First-principles data

cesium titanium chloride CsTi$_2$Cl$_7$ (#11), (001) slab, CsCl$_3$-terminated, with Ti$_2$Cl beneath
functional: r²SCAN+U+rVV10
magnetization integrated within the sphere around each topmost Ti atom: 0.79 Bohr magnetons

gallium titanium vanadium selenide GaTi$_2$V$_2$Se$_8$ (#44), (001) slab, terminated by 2 Se, with 2 Se and 2 V beneath, from the bulk band edges
functional: r2SCAN meta-GGA
CBM depth below vacuum: 5.29 eV

lanthanum yttrium telluride LaYTe$_3$ (#63), (001) slab, terminated by a half layer of LaTe, with Te beneath, from the bulk band edges
functional: r²SCAN+rVV10
ionization potential (IP): 4.66 eV

ordered GaSb$_{0.5}$P$_{0.5}$ (#122), C substitutional on Sb ($\mathrm{C_{Sb}}$)
functional: r²SCAN with HSE06 band edges
acceptor ionization energy (0/1−): 0.03 eV
(0/1−) charge transition level below the CBM: 1.57 eV

lanthanum nickel oxide La$_2$NiO$_4$ (#64), (001) slab, terminated by a half layer of O, with O beneath, from the bulk band edges
functional: r²SCAN+U
ionization potential (IP): 4.98 eV

double perovskite InBa$_2$SbO$_6$ (100), O-terminated, with 2 Ba beneath, from the bulk band edges
functional: HSE06 hybrid DFT
ionization potential (IP): 4.92 eV

GaAlF6 (R-3), (11-20) surface, ending in half a plane of F over half a plane of F and F
functional: r2SCAN meta-GGA
surface energy σ: 0.98 J/m^2

A15 AuNb$_3$ (110), Nb-terminated, with Nb and Nb beneath
functional: r2SCAN meta-GGA
work function: 3.56 eV